DFT results

## TiSnWO7 in P21/c
r²SCAN+rVV10 results
mean atomic volume: 11.3 Å³ per atom

## orthorhombic MnNi2GeO6 in Pna2_1
r²SCAN+U results
highest magnetic moment on any atom: 2.50 μB
magnetisation μ_0M: 0.00 T
magnetic energy difference ΔE = E_other − E_FM (lowest-energy other order): -16 meV per magnetic atom

## half-Heusler MnLiAs
UppASD on a fit to orders in HSE06 results
Néel point adopted for the spin-dynamics calculation: 169 K

## Hf3Fe2CuSn3 in P-62m
DFT-r2SCAN results
calculated density: 10.95 g cm⁻³
E_compound − E_competing phases: 62 meV atom⁻¹
cohesive energy per atom: 4.89 eV per atom
DOS at the Fermi level: 0.33 per eV per atom

## orthorhombic AlNaTe2 in Pmc2_1, (120) face
DFT-r2SCAN results
E_surf: 0.24 J m-2

## MgTiNb2 in P21/m
DFT-r2SCAN results
mean atomic volume: 18.8 Å³ per atom

## tetragonal Pd5NiTe in P4/mmm
DFT-r2SCAN results
highest magnetic moment on any atom: 1.39 μB
magnetisation μ_0M: 0.00 T
magnitude of the spin polarisation P at the Fermi energy: 18 %
magnetic energy difference ΔE = E_other − E_FM (lowest-energy other order): -8 meV per magnetic atom

## triclinic AlInNi2O5 in P-1
r²SCAN+U results
highest magnetic moment on any atom: 1.71 μB
magnetisation μ_0M: 0.00 T
magnetic energy difference ΔE = E_other − E_FM (lowest-energy other order): -37 meV per magnetic atom

## tetragonal Mo6CoZn5O24 in P-4m2
r²SCAN+U results
heat of formation: -1.82 eV per atom

## SrAuSF in Cmme
DFT-r2SCAN results
net spin moment: 0.00 μB/atom

## LiCuMg6O8 in Fm-3m
r²SCAN+U results
net spin moment: 0.00 μB/atom

## tetragonal Ca122 in I4/mmm, double counting: fixed, bands: r2scan, kelvin: 600
r²SCAN+DMFT at 600 K with a fixed double counting, paramagnetic results
DMFT gap in the paramagnetic phase: 0.0 eV